First-principles data

Within TPSS, In$_{2}$GaAl$_{2}$P$_{5}$ (space group Cm, #8) is found to have a hole effective mass (harmonic mean over directions) of 0.270 m0. The Al$_{Ge}$ defect in HfGeO$_{4}$ (space group I4$_{1}$/a, #88) (doped with 25% aluminum) was studied in GGA-PBE, where its M$_{tot}$ per cell equals 1 Bohr magnetons and its maximum site-projected spin moment equals 0.104 Bohr magnetons. Within DFT-LDA, TaNbW$_{2}$CN$_{3}$ (space group P4mm, #99) is found to have a N(E) within ~0.4 eV of E$_{F}$ of 0.372 states/eV per atom and an energy of mixing ΔE$_{mix}$ (reference states: TaNb$_{3}$CN$_{3}$ and TaW$_{3}$CN$_{3}$, both in space group P4mm) of -5.190 meV per atom. The Sb$_{Si}$ defect (next to 4 Si) in ordered Si$_{0.5}$Ge$_{0.5}$ (space group P$\bar{6}$m2, #187) (substitution level 1/16) was studied in GGA-PBE, where its lattice parameter a equals 3.993 Å, its lattice constant c equals 13.06 Å, its average distance from the impurity site to the 4 nearest atoms equals 2.613 Å and its atomic volume change ΔΩ/Ω$_{0}$ equals 2.085 %.